Calculated properties

| Compound | Symmetry | Functional | Result |
|---|---|---|---|
| monoclinic Fr2HgPoS | P21/m | r2SCAN+rVV10 | avg. Bader vol. (Fr) 47.2 Å3; avg. Bader vol. (Hg) 32.8 Å3; avg. Bader vol. (Po) 57.5 Å3; avg. Bader vol. (S) 37.1 Å3 |
| tetragonal Mg2Pd5Sb2 | P4/mmm | r²SCAN | DOS at E_F with SOC 0.35 per eV per atom |
| hexagonal Sc10Sn3As3 | P-62m | r²SCAN | minimum scandium–arsenic bond distance d_min 2.75 angstrom; minimum scandium–tin bond distance d_min 2.81 angstrom; nearest-neighbour Sc–Sc distance 2.84 angstrom |
| tetragonal AuInGa | P4/nmm | r²SCAN | density of states at the Fermi level 0.30 per eV per atom |
| triclinic C12H16Cl2N2Si | P-1 | HSE06 | computed energy gap 4.5 eV |
| La2Rh4GaAs3 | P-4m2 | r²SCAN | main component V_zz of the EFG tensor at La -3.00 ×10²¹ V/m²; La-site field-gradient asymmetry parameter 0.32; magnitude of e²qQ/h at the La site 14.9 MHz; highest pure quadrupole resonance frequency of lanthanum 3.17 MHz; main component V_zz of the EFG tensor at Ga -5.81 ×10²¹ V/m²; Ga-site field-gradient asymmetry parameter 0.00 |
| antipolar orthorhombic zirconia | - | r²SCAN | main component V_zz of the EFG tensor at Zr 5.10 ×10²¹ V/m²; Zr-site field-gradient asymmetry parameter 0.30; magnitude of e²qQ/h at the Zr site 21.7 MHz; highest pure quadrupole resonance frequency of zirconium 6.40 MHz |
| C8H8HoNO9 | P-1 | r2SCAN+rVV10 | C44 23.9 GPa; C55 21.4 GPa; C66 21.2 GPa; C14 -0.4 GPa; C15 12.5 GPa; C16 20.2 GPa |